| compound | symmetry | functional | remark | enthalpy of formation [eV atom⁻¹] |
|---|---|---|---|---|
| tetragonal Sn₃Mg₅ | P4/mmm | PBEsol | - | -0.13 |
| tetragonal PdSi₂ | I4/mmm | r2SCAN | - | 0.13 |
| tetragonal Ni₂Cu₄Ti₂B | I4/mmm | MACE-MPA-0 (machine-learned potential) | - | -0.03 |
| CuAlSnSe4 | Imma | HSE06 | doubtful: it includes the strain energy of another functional's geometry | -0.61 |
| orthorhombic InSbTe₃ | Cmm2 | rev-vdW-DF2 | - | -0.16 |
| trigonal Al₃Ga₃N₄P₂ | P3m1 | r2SCAN | - | -0.76 |
| orthorhombic AuCr₃ | Cmmm | MS-PBEl | not the ground state; doubtful: it includes the strain energy of another functional's geometry | 0.39 |
| monoclinic C₂H₅F₆N₂Sb | P2₁/c | PET-MAD-S 1.6+D3(BJ) (machine-learned potential) | - | -1.26 |
| monoclinic Pt₂Mo₂NbGe₆ | Cm | PBEsol | - | -0.18 |
| hexagonal Ni₃Nb₄ | P6/mmm | PET-OMat-S (machine-learned potential) | - | -0.18 |
| orthorhombic NiTaP | Pnma | PBEsol | - | -0.86 |
| tetragonal Pt₁₂NbZrSb₂ | I4/mmm | r2SCAN | - | -0.49 |